formula	space group	system	method	remark	result
quartz (silica)	P3221	Cu interstitial migration, path: the lowest for long-range travel along one line, charge +1	HSE	not a true saddle in this method; not checked against measurements	migration barrier 0.00 eV; activation volume for migration (positive when the barrier increases with pressure) 0.6 Å3; strain derivative of the migration barrier for biaxial strain in the (001) plane (tensile positive) -3 meV/%; minimum strain derivative of the migration barrier over orientations, uniaxial stress along [100] (tensile strain positive) -18 meV/%; upper limit over orientations of the slope of hopping barrier versus tensile strain, uniaxial loading along [100] 7 meV/%
rutile germanium dioxide	P42/mnm	F interstitial migration, path: the lowest for long-range travel along one line, charge -1	r²SCAN	not checked against measurements	migration barrier 0.10 eV
Ni2Si (dinickel silicide)	Pnma	complex of one Ni atom on an Si site and one Si vacancy	GGA-PBEsol	the same calculation in r2SCAN missed its lab check on diffusion in compounds; a lower path may exist	migration barrier along the a axis 2.22 eV; total activation enthalpy of diffusion along [100], ΔHf + ΔHm, at stoichiometry and 300 °C 4.30 eV; activation energy for migration along [001] 2.44 eV; activation energy for diffusion along c (formation + migration), stoichiometric crystal at 300 °C 4.51 eV
diffusion of the Ir self-interstitial in bulk IrAl	-	-	RPBE	the same calculation in r2SCAN missed its lab check	migration energy 0.57 eV
monoclinic HfO2	P21/c	Si migration by the interstitial mechanism, path: the lowest for long-range travel within one plane, charge +4	GGA-PBEsol	not checked against measurements	migration barrier 2.28 eV; activation volume for migration (positive when the barrier increases with pressure) -4.9 Å3; strain derivative of the migration barrier for biaxial strain in the (001) plane (tensile positive) -85 meV/%; dE_m/dε (uniaxial stress ∥ [100], tensile ε > 0) 122 meV/%
adatom of aluminum on the Al–Hf-terminated (001) facet of HfAl in the CrB structure	-	ideal truncation of the bulk crystal	r²SCAN	this method missed its lab check on pure metals' adatoms; uses lower magnetic states in which it wasn't relaxed; this ideal face wouldn't be stable in equilibrium	energy barrier to migration parallel to [100] 0.54 eV; migration energy Em for motion across [100] 1.78 eV
TaB2 (tantalum diboride)	P6/mmm	Cu interstitial migration	HSE06 on r²SCAN geometries	not checked against measurements; a hybrid on so coarse a k-mesh is unreliable in a metal	Em (3D) 3.63 eV
alpha-alumina	-	Cl interstitial migration, path: the lowest for long-range travel, charge +1	HSE	not checked against measurements	migration barrier 1.69 eV
NbN (niobium nitride)	P-6m2	W interstitial migration	RPBE on r²SCAN geometries	not checked against measurements; a lower path may be missing	migration barrier Em (∥ [001]) 2.43 eV; Em (3D) 2.80 eV; dissolution energy of W at the rate-limiting saddle point (reference: bulk tungsten) 13.90 eV
HfZrO4	Pc	Pd migration by the interstitial mechanism, an ordered alloy, path: the lowest for long-range travel along one line, charge +2	r²SCAN	not checked against measurements	migration barrier 2.02 eV
Ti2N (dititanium nitride)	P42/mnm	vacancy-mediated Al diffusion, substituting for Ti, as a complex with a vacant Ti site	optB86b-vdW on r²SCAN geometries	not checked against measurements; activation energies built on it missed their lab check	Em (3D) 2.28 eV; highest transition-state energy among the impurity hops, referenced to the ground-state impurity–vacancy complex 0.85 eV
monoclinic zirconia	P21/c	Cu interstitial migration, path: the lowest for long-range travel, charge +2	HSE	not checked against measurements	migration barrier 3.14 eV
diffusion of the pair of substitutional Fe and a vacancy on Ti sites along the Σ5 (310)[001] symmetric tilt grain boundary in rock-salt TiN	-	-	RPBE	not checked against measurements	[001] migration barrier 2.77 eV; [1-30] migration barrier 2.74 eV; minimum migration barrier over directions, relative to the bulk value -0.03 eV; migration barrier in the easiest direction minus the bulk's, plus the segregation energy -1.15 eV
rutile tin dioxide	-	vacancy-assisted diffusion of substitutional W on Sn sites, path: the lowest for long-range travel along one line, charge -2	r²SCAN	not checked against measurements	migration barrier 3.99 eV; activation volume for migration (positive when the barrier increases with pressure) 1.3 Å3; strain derivative of the migration barrier for biaxial strain in the (001) plane (tensile positive) -59 meV/%; minimum strain derivative of the migration barrier over orientations, uniaxial stress along [100] (tensile strain positive) -118 meV/%; upper limit over orientations of the slope of hopping barrier versus tensile strain, uniaxial loading along [100] 95 meV/%
Ti5Si3 (pentatitanium trisilicide)	P63/mcm	Au interstitial migration	RPBE on r²SCAN geometries	not checked against measurements	migration barrier Em (∥ [001]) 0.56 eV; Em (3D), upper bound 3.41 eV; dissolution energy of Au at the rate-limiting saddle point (reference: bulk gold) 1.79 eV; true interstitial energy above the ground-state configuration on a host lattice site 0.48 eV; migration barrier for purely interstitial diffusion, without occupying a host lattice site 0.08 eV
monoclinic gallium oxide	-	C interstitial migration, path: the lowest for long-range travel along one line, charge +4	r²SCAN	not checked against measurements	migration barrier 1.42 eV
Cu3Al	Pmmn	complex of one Cu atom on an Al site and one Al vacancy, in the setting with a < b	RPBE	the same calculation in r2SCAN missed its lab check on diffusion in compounds; its lowest form is Cu vacancy plus 2 × Cu on Al's site; a lower path may exist	activation energy for migration along [001] 0.86 eV; activation energy for diffusion along c (formation + migration), stoichiometric crystal at 300 °C 2.33 eV; migration barrier along the c axis relative to the lowest metastable state on the path 0.75 eV; energy of the saddle point for c-axis diffusion above the unreconstructed defect configuration 0.76 eV
C54 TiSi2	Fddd	N migration by the interstitial mechanism, path: the lowest for long-range travel along one line	RPBE	not checked against measurements	migration barrier 0.83 eV
hexagonal lanthanum oxide	-	vacancy-assisted diffusion of substitutional B on La sites, path: the lowest for long-range travel within one plane, charge -3	HSE	not checked against measurements	migration barrier 1.57 eV
the Si adatom on Nb/Si-terminated C40 NbSi2(11-20)	-	ideal cut, lowest-energy termination	r²SCAN	this method missed its lab check on pure metals' adatoms; this ideal face wouldn't be stable in equilibrium	energy barrier to migration parallel to [001] 1.54 eV; migration energy Em for motion across [001] 1.42 eV
PdSi	Pnma	interstitial Si	GGA-PBEsol	the same calculation in r2SCAN missed its lab check on diffusion in compounds; its lowest form is Si on Pd's site plus Pd interstitial	migration energy Em (∥ b) 0.75 eV; Qb (formation plus migration), stoichiometric composition at 300 °C 3.40 eV; b-direction migration barrier Em (reference: lowest metastable intermediate on the path) 0.17 eV; activation energy for migration along [001] 0.75 eV; activation energy for diffusion along c (formation + migration), stoichiometric crystal at 300 °C 3.40 eV; migration barrier along the c axis relative to the lowest metastable state on the path 0.17 eV
Al3Ta (tantalum trialuminide)	I4/mmm	Ta vacancy, Al3Ti-type structure	RPBE	the same calculation in r2SCAN missed its lab check on diffusion in compounds; a lower path may exist	in-plane migration energy Em (⊥ c) 3.96 eV; activation energy for diffusion in the basal plane (formation + migration), stoichiometric crystal at 300 °C 5.12 eV
diffusion of the Ni vacancy along the Σ5 (210)[001] symmetric tilt grain boundary in fluorite NiSi2	-	-	r²SCAN	not checked against measurements	[001] migration barrier 2.11 eV; [1-20] migration barrier 2.11 eV; minimum migration barrier over directions, relative to the bulk value -0.12 eV; migration barrier in the easiest direction minus the bulk's, plus the segregation energy -1.41 eV
diffusion of the Ti self-interstitial along the coincidence interface of C54 TiSi2(001) with two sheets of graphene	-	matched at 1:4 surface cells, rotated by 0.1°, graphene strained by -2.8% and -3.4%, with a the shortest axis and c the longest	r²SCAN+rVV10	the same calculation in r2SCAN missed its lab check; an idealized interface; the defect's lowest form includes an antisite, and might come apart	[110] migration barrier 2.72 eV; migration barrier in the plane, perpendicular to [110] 2.49 eV